First-principles data

Task: estimate the r2SCAN with HSE06 band edges result for molybdenum monoboride on aluminum antimonide (110) (remark: this method failed its lab check).
Answer: n-type SBH 0.70 eV and p-type SBH 0.87 eV

Q: What does r2SCAN+rVV10 with HSE06 band edges give for cubic copper niobium selenide (100) on cubic strontium titanate (100)?
A: The valence band step from the substrate to the film is 1.22 eV and the conduction band step from the substrate to the film is 0.03 eV.

Task: estimate the r2SCAN+rVV10 result for tetragonal BST50(100) [perovskite (110)] with a tetragonal CdZnTe2(100) [zincblende (110)] overlayer.
Answer: work per unit area to separate the interface into two free surfaces 0.66 J m-2, smallest cross-interface atomic separation 1.95 angstrom and interface dipole potential step ΔV 1.11 eV

Task: estimate the r2SCAN with HSE06 band edges result for tungsten mononitride on cadmium telluride (001) (remark: this method failed its lab check).
Answer: n-type SBH 0.27 eV and p-type SBH 0.97 eV